DFT results

[MS2] B2 CoSi: mean atomic volume = 10.6 Å³/atom